Computed values

When the reaction O-H* + MoF6 → O-MoF5* + HF (with that O pulled off the surface) on hydroxylated monoclinic HfO2(-111), with 2.3 terminal OH and 2.3 bridging OH per nm² (1.31 nm² cell) is calculated with r2SCAN+rVV10, the H-F distance at the transition state (a bond that the reaction forms) is 1.23 Å, the Mo-O distance at the transition state (a bond that the reaction forms) is 1.80 Å, the O-H distance at the transition state (a bond that the reaction breaks) is 1.15 Å, the Mo-F distance at the transition state (a bond that the reaction breaks) is 2.81 Å, the lower bound on the transition state's imaginary frequency is 572 cm-1 and the zero-point correction to the transition-state energy (relative to the separated reactants) is -0.04 eV.
We ran r2SCAN+rVV10 on the reaction MoOF3* + H2 → MoHOF2* + HF on copper native-oxide model Cu2O(100) (5.6 bridging OH nm⁻²) with the O-MoOF3* formed by O-H* + MoOF4 → O-MoOF3* + HF (cell footprint 1.43 nm²) (remark: the precursor's own reaction is doubtful) and found that its H-F distance at the transition state (a bond that the reaction forms) is 1.18 Å, its Mo-H distance at the transition state (a bond that the reaction forms) is 1.88 Å, its H-H distance at the transition state (a bond that the reaction breaks) is 0.99 Å, its Mo-F distance at the transition state (a bond that the reaction breaks) is 2.57 Å, its lower bound on the transition state's imaginary frequency is 394 cm-1 and its zero-point correction to the transition-state energy (relative to the separated reactants) is 0.11 eV.